First-principles data

LAK with a full core hole on r2SCAN geometries predicts that an O atom (neighbours Zn at 1.98 Å (which has 4 O), In at 2.05 Å (4 O), In at 2.07 Å (5 O); 2.35 Å from the defect) at an O vacancy (charge +2; the missing O was bonded to 2 In and 2 Zn; nearest metals In at 2.4 Å, In at 2.5 Å, Zn at 2.6 Å, Zn at 2.6 Å and Zn at 3.4 Å) in a-In-Zn-O (cation ratio In:Zn = 1:5) (1 eV line broadening, absolute energy scale set by the measured peak of ZnO) (remark: not checked against measurements; a learned potential made the glass) has an O K-edge σ_abs at peak 1 of 2 of 1.09 Mb and a maximum cross-section σ_max of O K-edge absorption peak 2 of 2 of 0.55 Mb. PBEsol on HSE06 geometries predicts that Rh on Ti's site in rutile TiO2 (space group P42/mnm) (charge +1, spin 1, about Cs symmetry, nucleus: Ti with 6 O at 1.92 to 2.04 Å, 2.99 Å from the atom with the most spin, mean of 2 alike) (remark: hardly checked against measurements for such a metal) has an isotropic hyperfine parameter a for ⁴⁷Ti of 0.62 MHz and a ⁴⁷Ti anisotropic hyperfine coupling b (A∥ = a + 2b) of -0.12 MHz. RPBE//rev-vdW-DF2 predicts that Ru(cyclo[CH2CHCHCHCHCH])(PhEt) adsorbed on Ru(10-11) (PhEt: ethylbenzene) (remark: the same calculation in rev-vdW-DF2 missed its lab check; an adsorbate's ring lies on the surface, and has nearly left its metal) has an E_f [reference phases: Ru(s), CH₄(g), H₂(g)] of 15.19 eV. HSE06 on r2SCAN geometries gives a Ga atom (neighbours O at 1.87, 1.87, 1.87 and 1.99 Å; H at 1.78 Å; nearest metal In at 3.00 Å; 1.78 Å from the defect) at interstitial H (charge -1; as H on metal; nearest metals Ga at 1.8 Å, In at 2.0 Å, In at 2.7 Å, Ga at 3.2 Å and In at 3.4 Å) in a-In-Ga-O (cation ratio In:Ga = 1:2) (remark: such values missed their lab check; a learned potential made the glass; usually not the lowest form at this charge) a ⁷¹Ga quadrupole coupling C_Q (eQV_zz/h) of -17.6 MHz and a η_Q of 0.18. DFT-r2SCAN predicts that the 19 non-hydroxyl O atoms (those within 4 Å of the defect) at an O vacancy holding two H (charge +2; as one H on metal and a hydroxyl; the missing O was bonded to 2 In, 1 Ga and 1 Zn; nearest metals In at 2.2 Å, Zn at 2.2 Å, In at 2.3 Å, Ga at 2.3 Å and In at 3.4 Å) in amorphous indium gallium zinc oxide with an atomic ratio of In:Ga:Zn = 5:1:3 (remark: not checked against measurements; a learned potential made the glass; without the cell's charged background, about 0.2 eV higher per unit of positive charge) has a mean O 1s ΔBE (initial state, same atoms, defective minus defect-free) of 0.20 eV. HSE06 on r2SCAN+rVV10 geometries predicts that C:Hf₀.₅Zr₀.₅O₂ (antipolar Pbca, C on 3.12% of anion sites, compensating V_O on 3.12% of O sites) (zero pressure, one Hf₁₆Zr₁₆C₂O₆₀ SQS) (remark: not checked against measurements) has a theoretical band gap (counting any defect levels) of 3.28 eV. HSE06 on r2SCAN geometries gives cubic ZnSe (space group F4̄3m) (under (111)[112̄] shear, all other stress components relaxed) (remark: on a coarse k-mesh that may miss the band edges) an E_g at σ_max(r2SCAN) of 1.12 eV. harmonic transition-state theory on r2SCAN+rVV10//rev-vdW-DF2 predicts that the dissociation of adsorbed CH₃C(O)₂CHC(CH)O into adsorbed CH₃C(O)₂CHC(C)O and H on Ir(100) (remark: the same calculation in rev-vdW-DF2 missed its lab check on barriers) has a lg(k_fwd/s⁻¹) at 200 °C of 5.2, a lg(k_fwd/s⁻¹) at 300 °C of 6.6, a lg(k_fwd/s⁻¹) at 400 °C of 7.6 and a log₁₀(k_−1/s⁻¹), reverse step, per site with θ = 1 for each reacting adsorbate, T = 300 °C of 4.6. r2SCAN+rVV10 with HSE06 band edges gives Mg on Al's site in Al2SbAs (space group P-4m2) (an ordered alloy) (remark: a further charge may be stable; this method missed its lab check) a maximum stable charge state, q_max of 0.00 e and a lower limit of the stable charge states of -1 e. LC-ωPBE-D3(BJ)/SMD//B3LYP-D4 with no outer waters gives the aqueous equilibrium [Rh(H2O)6]³⁺ + C2H2N3⁻ ⇌ [Rh(C2H3N3)(OH)(H2O)4]²⁺ + H2O (ligand, in any protonation state: 1,2,4-triazole) (remark: the same calculation in ωB97M-V/SMD missed its lab check; the method's mean absolute error on like measurements is 10.4 log units) a binding constant expressed as log10 K at 25 °C of 30.2. DD-PBE0 on HSE06 geometries gives Mn on Ge's site in rutile GeO2 (space group P42/mnm) (charge -1, spin 2, about D2h symmetry, nucleus: Ge with 6 O at 1.87 to 1.93 Å, 3.41 Å from the atom with the most spin, mean of 4 alike) a ⁷³Ge quadrupolar coupling constant of 13.6 MHz and an integrated spin magnetization in the atom's Voronoi volume of 0.002 electrons. r2SCAN+rVV10//rev-vdW-DF2 predicts that the reaction CH3OH* → CH2OH* + H* on Mo(110) precovered with 1.8 CH2CHCHCH2 per nm² (1.12 nm² cell) (remark: not checked against measurements; the layer has a lower arrangement that the search missed) has an energy change of the surface reaction, each species adsorbed on its own of -0.89 eV.